{"compound": "cubic Fe15Co", "space_group": "Pm-3m", "method": "r²SCAN", "volume per atom [Å3/atom]": 12}
{"compound": "hexagonal PuTa4O11", "space_group": "P6322", "method": "r2SCAN+U", "magnetization [T]": 0.33, "electron spin polarisation at ε_F [%]": 86}
{"compound": "orthorhombic KCo4(PO4)3", "space_group": "Pnnm", "method": "r2SCAN+U shifted to the HSE06 gap", "direct-transition absorption onset at α = 1 × 10⁴ cm⁻¹ [eV]": 4.81, "calculated absorption edge offset above E_g [eV]": 0.49, "direct-transition absorption onset at α = 10 × 10⁴ cm⁻¹ [eV]": 5.99, "absorption coefficient at 589 nm from direct transitions [per μm]": 0.00, "maximum theoretical PV efficiency for a 0.5-micrometer-thick absorber (direct absorption only) [%]": 0.0}
{"compound": "orthorhombic Mg5PdAu2", "space_group": "Pbam", "method": "r²SCAN", "density of states at the Fermi energy including spin-orbit interaction [per eV per atom]": 0.34}
{"compound": "tetragonal NaSr2CmTi4O12", "space_group": "P-42m", "method": "r²SCAN", "calculated bandgap energy [eV]": 2.2}
{"compound": "Cs2Cu(SO4)2·6H2O Tutton's salt", "method": "r²SCAN", "Cu atomic magnetic moment μ(Cu) [μB]": 0.75}
{"compound": "Sc4Pd2AgAu", "space_group": "R-3m", "method": "r²SCAN", "mean atoms-in-molecules (AIM) basin volume for Sc [Å3]": 11.2, "mean atoms-in-molecules (AIM) basin volume for Pd [Å3]": 26.1, "mean atoms-in-molecules (AIM) basin volume for Ag [Å3]": 24.7, "mean atoms-in-molecules (AIM) basin volume for Au [Å3]": 28.3}
{"compound": "Y3Mg3CuAuAl", "space_group": "P-6", "method": "r²SCAN", "density of states at the Fermi energy including spin-orbit interaction [per eV per atom]": 0.60}